Simulation summary

[HSE06] Na₅Te₃ [#69]: calculated minimum direct band gap = 0.93 eV